monoclinic Sc₂MgTe₂Br₄ (C2/m) was studied in r2SCAN+rVV10, where its volume equals 29.5 Å³/atom.
Within r2SCAN+rVV10, tetragonal Ga₄GeS₄ (I-4) is found to have a volume of 21.8 Å³/atom.
orthorhombic Cu₃SeS₂ (Cmcm) was studied in r2SCAN+rVV10, where its volume equals 17.6 Å³/atom.
Within r2SCAN, hexagonal Pt₂B (P6₃/mmc) is found to have a volume of 12.8 Å³/atom.
Within r2SCAN, tetragonal W₂ThO₈ (P422) is found to have a volume of 14.4 Å³/atom.
trigonal CuScAsCl (P-3m1) was studied in r2SCAN, where its volume equals 20.4 Å³/atom.
Within r2SCAN, hexagonal MoLiN₂ (P6₃/mmc) is found to have a volume of 9.5 Å³/atom.
rhombohedral La₂TeI (R-3m) was studied in r2SCAN+rVV10, where its volume equals 33.7 Å³/atom.